Calculated properties

Within BEEF-vdW on rescaled rev-vdW-DF2 geometries, a single Ir-for-Mo substitution 0.6 Å under the terminating Si plane of Mo3Si(110) (remark: the same calculation in rev-vdW-DF2 missed its lab check on pure metals) is found to have a substitution energy (Ir taken from solid Ir, Mo returned to solid Mo) of -0.10 eV and a segregation energy (from the like site 4.1 Å deep, negative if this site is favored) of -0.80 eV.

Within rev-vdW-DF2, the reaction Si2H6* → SiH3SiH2* + H* on Si-terminated IrSi(011) (axes b < a < c) precovered with 4.4 PF3 per nm² (1.57 nm² cell) (remark: the saddle has no imaginary mode on a rigid slab) is found to have a Si-H distance in the transition state (breaking bond) of 1.60 Å, a net Bader charge on the adsorbate in the transition state of 0.18 e and a zero-point correction to the forward barrier of 0.00 eV.

A Si atom (bonded to 3 C at 1.83 to 1.88 Å; 3.5 Å from the defect's centre; 0.9 Å into the 4H-SiC from the interface at the Si face (0001) of 4H-SiC) at a C dangling bond (backed by three Si, a C adatom over a second-layer C) with N in place of the C (charge -1; spin moment 1 μB; 0.3 Å into the amorphous SiO2 from the interface at the Si face (0001) of 4H-SiC) in a stack of 4H-SiC/SiO2 heterostructure formed on the polar faces was studied in HSE06 ΔSCF (remark: atoms' shifts narrowly missed their lab check; one small model of the interface; the mean of any spin-split line; its carriers may lie in a trap of the stack's own; atoms move off their sites; the frozen core made Si's shifts 12% too large in test molecules), where its core-level Si 2p binding-energy shift (relative to the same atom without the defect) equals -0.86 eV.

A Ti atom (in Cl3Ti; bonded to 3 Cl, and to 3 O of the surface) of reacted TiCl4 (split into Cl3Ti (on In and O) and Cl (on In)) on adsorbate-free In2O3(111) in the bixbyite structure (coverage 0.56 × 10¹⁴ cm⁻²) was studied in r²SCAN ΔSCF on r²SCAN+rVV10 geometries (remark: not checked against measurements; other products may be lower; less sure, as electrons probably drifted into a level that the hole pulls down; less sure for a transition metal in a compound), where its core-level Ti 2p3/2 binding-energy shift (relative to Ti bonded to 4 Cl in gaseous TiCl4) equals -1.95 eV and its final-state (screening) part of the Ti 2p3/2 shift (relative to Ti bonded to 4 Cl in gaseous TiCl4) equals -1.56 eV.

Within DFT-PBEsol, Pca2₁ HfO2 with Y on 6.25% and Mo on 3.12% of the cation sites (no applied stress, Hf29Y2MoO64 quasirandom supercell (one configuration), homogeneous reversal via polar-spacer layer interchange) (remark: the same calculation in r2SCAN+rVV10 missed its lab check; another path to the same state is lower; real films switch at far lower fields) is found to have an intrinsic coercive field from the path's steepest slope (forward) of 13.6 MV/cm and an intrinsic coercive field from the path's steepest slope (backward) of 13.9 MV/cm.

polar orthorhombic (Pca21) HfO2 with Mg on 6.25% of the cation sites and compensating vacancies on 3.12% of the O sites ((111) film at 0% biaxial strain, one quasi-random Hf30Mg2O62 cell, uniform polarization reversal through the tetragonal structure) was studied in DFT (r2SCAN) (remark: the same calculation in r2SCAN+rVV10 missed its lab check; the tetragonal structure is distorted; real films switch at far lower fields), where its intrinsic coercive field from the path's steepest slope (forward) equals 14.5 MV/cm and its intrinsic coercive field from the path's steepest slope (backward) equals 12.5 MV/cm.

Al-site vanadium in monoclinic InAl7N8 (space group #8) (ordered alloy, Wyckoff 4b, NN: 4 N, d_avg = 1.90 Å, Δμ_i = 0 vs. pure elements) was studied in r²SCAN with HSE06 band edges (remark: not checked against measurements), where its formation energy with Fermi level in mid gap equals 1.66 eV and its most stable charge with Fermi level in mid gap equals 1 e.

The Li interstitial paired with Si-site Mg in alpha-quartz SiO2 (space group #154) (charge -1, atom: Li with 4 O at 1.86 to 2.06 Å, part of the defect) was studied in DFT (r2SCAN), where its Bader charge of Li (ground state) equals 0.86 e.

Within optB88-vdW//rev-vdW-DF2, CH2OH(ads) on N(CH3)2-precovered Mo(321) with a N(CH3)2 areal density of 3.6 × 10^14 cm⁻² (simulation cell of 1.11 nm² in the surface plane) (remark: the same calculation in rev-vdW-DF2 missed its lab check on clean surfaces) is found to have a formation energy (against CH4(g), H2O(g) and H2(g)) of 1.42 eV and a change in adsorption energy from the clean surface (positive if weaker) of 1.14 eV.

An ordered monolayer of the phosphonic acid C11H25O4P (R-PO(OH)2 → RPO3H* + ½ H2, R = 11-hydroxyundecyl) on bare Ni(111) (4.81 molecules per nm², 1 per cell) was studied in rev-vdW-DF2 (remark: not checked against measurements; uncertain by about 0.2 μB), where its change in the ferromagnetic slab's spin moment on coating equals 0.2 μB per molecule.

Ge hopping along the coincidence-site interface of Cu(111) with Si-terminated cubic 3C-SiC(111) (near-coincidence 13:9 cell, rotated through 13.9°, SiC layer under -1.4% and -1.4% in-plane strain) was studied in RPBE (remark: the same calculation in r2SCAN missed its lab check; an idealized interface), where its migration barrier of the pair of substitutional Ge and a vacancy on Cu sites (along [-101]) equals 0.78 eV and its migration barrier of the pair of substitutional Ge and a vacancy on Cu sites (along [1-21]) equals 0.78 eV.

The recoil ejection of AlF from the surface of initially bare Al(110), then modified (added F: 8.9 per nm²) (kick along the outward normal to the group AlF as a whole with ligands that it shared with its neighbours, which has 7 Al-Al and 1 F-Al bonds to the surface and whose Al lies 4.31 Å below the highest atom, 0.90 nm² cell at 0 K, one trajectory after a recoil of 6.032 eV) was studied in r²SCAN molecular dynamics, where its gain in potential energy (at 206.67 fs) equals 4.20 eV, its gain in potential energy (at 321.09 fs) equals 4.46 eV, its gain in potential energy (at 422.43 fs) equals 4.69 eV, its gain in potential energy (at 474.73 fs) equals 4.76 eV, its gain in potential energy (at 517.23 fs) equals 4.56 eV and its gain in potential energy (at 559.73 fs) equals 4.41 eV.